r²SCAN+U+rVV10 gives VO2F (Cc) a volume of 11.6 Å³ per atom.
r²SCAN predicts that Os3CoLaB4 (P-1) has a mass per unit volume of 12.09 g/cm3, an energy relative to competing phases of 3 meV per atom, a cohesive energy of the solid of 6.84 eV per atom and a Fermi-level density of states of 0.14 per eV per atom.
BEEF-vdW gives hexagonal Laves phase Mn2Zr (remark: the magnetic order is undecided) a largest site-resolved magnetic moment of 1.69 Bohr magnetons, a magnetisation μ0M of 0.37 T, an absolute DOS spin polarization at EF of 20 % and an energy of the lowest non-ferromagnetic order relative to the ferromagnetic state of -16 meV per magnetic atom.
r²SCAN predicts that CuNi2MnH (P4/mmm) has a volume of 9.7 Å³ per atom.